At the rev-vdW-DF2 level, the reaction SiI2OCH(CH2N(CH3)2)(CH3)* → SiIOCH(CH2N(CH3)2)(CH3)* + I* on Ni/Si-terminated NiSi(010) (axes b < a < c) (remark: this method missed its lab check; the surface itself rearranges) shows an energy barrier for the surface reaction from the adsorbed initial state of 0.10 eV. According to r2SCAN meta-GGA, CuZn in Pm-3m (in tension along [111], other stresses relaxed) (remark: past the first instability in r2SCAN) has a volume strain ε_V in tension at ε = 20% of 10.1 %.